Crystal, Space group, Case, Theory, Remark, Result, measured
N4S5, P21, -, r2SCAN+D3(BJ), without LO-TO splitting, highest optical phonon frequency at Γ 1469 1/cm, -
epsilon-Au3In, -, under 6 GPa, PET-OMAD-S (machine-learned potential), without LO-TO splitting, highest optical phonon frequency at Γ 176 1/cm, -
Pb4SSe2Te, R3m, -, DFT-r2SCAN, -, computed direct band gap 0.792 eV, -
Bi2Se3, P21/m, "biaxially strained by -4.5% in the (100) plane, cell otherwise fixed", DFT-PBEsol, doubtful, static k value 46.6, unstrained Bi2Se3 (R-3m): static permittivity = 113 (in the basal plane)